DFT results

B-substituted wurtzite Ga0.75Sc0.25N (4.17% cation-site substitution), stress-free, one quasi-random Ga34Sc12B2N48 cell, single domain
functional: HSE06
remark: not checked against measurements
elastic constant C11: 312 GPa
elastic constant C12: 142 GPa
elastic constant C13: 121 GPa
elastic constant C33: 273 GPa
elastic constant C44: 87 GPa

Ga-La co-doped wurtzite AlN with 12.5% Ga and 12.5% La on the cation sites, stress-free, one quasi-random Al36Ga6La6N48 cell, single domain
functional: r2SCAN+rVV10
remark: not checked against measurements
elastic constant C11: 302 GPa
elastic constant C12: 131 GPa
elastic constant C13: 107 GPa
elastic constant C33: 309 GPa
elastic constant C44: 83 GPa